Task: estimate the transition-state theory on ωB97M-V//r2SCAN+rVV10 result for the reaction [CHO2]* + HfCl4 → Cl* + [CHO2]HfCl3* at a full inhibitor layer of HCOOH (bound by HCOOH + OH* → CHO2* + H2O; 6.7 per nm²) on amorphous HfO2 with 6.7 OH per nm² (1.19 nm² cell, gas at 10 Pa) (remark: not checked against measurements; from a constrained structure, not a true saddle; in the adsorbed product the ligand only bridges to the surface; no saddle was found; one patch of a glass that a learned potential made; the product can fall back, so it assumes a further step that takes 1 s; with estimated vibrations).
Answer: log10 of the net rate per site in s⁻¹ at 150 °C, ignoring competing reactions 2.3, log10 of the net rate per site in s⁻¹ at 250 °C, ignoring competing reactions -0.3 and log10 of the net rate per site in s⁻¹ at 350 °C, ignoring competing reactions -2.4